Computed values

V2RhC (P63/mmc), (11-20) surface, 5.7 Å film; PBEsol+DMFT; calculated band-gap energy 0.00 eV
Mo3Re2S7Te3 (Cm), neutral S-on-Mo antisite (next to 6 S), 30-atom cell, from the pure elements; r²SCAN (remark: doubtful: it includes the strain energy of another functional's geometry); energy of formation 6.04 eV
Ca₂Cu₃, (101̄0) slab, ca. 11 Å thick, outermost calcium exchanged for strontium; HSE06 (remark: doubtful); near-Fermi-level density of states (DOS, window half-width ≈ 0.2 eV) 0.493 states/eV per atom
ordered W₀.₄Mo₀.₆Se₂, Te_Se center (site 2 of 5) in a sheet, substitution level 1/20; TASK (remark: doubtful); ionisation energy 5.18 eV
rhombohedral CuMn₂GeO₆ (R3, #146); GGA-PBEsol; average volume per atom 9.7 Å3/atom
trigonal ordered Sn₀.₂₅Ge₀.₇₅ (P3m1, #156), Sn_Ge[0] center (site 5 of 6), 32-atom supercell, Sn-rich conditions; rev-vdW-DF2; energy of formation 0.15 eV
triclinic BaI₄ (100) surface (P1̄, #2), t_film = 5.7 Å; optB88-vdW; E_vac − E_CBM 4.53 eV
cubic AuCu₄In (F4̄3m, #216), Cd_In center, substitution level 1/4; AM05 (remark: doubtful: it includes the strain energy of another functional's geometry); ΔE_sub 0.16 eV
orthorhombic Zr₂TiIr₂In₃ (Amm2, #38); LDA; calculated band-gap energy 0.00 eV
monoclinic Fe₄Pt₃Pd₂ (001) surface (C2/m, #12), t_film = 23.0 Å; r²SCAN; γ_surf 2.07 J m⁻²
chalcopyrite silver gallium disulfide (110) surface (I4̄2d, #122), t_film = 8.0 Å; HSE06@PBE; ionisation energy 6.76 eV
orthorhombic NaCdAs (Pnma, #62); r²SCAN; E_f -0.51 eV atom⁻¹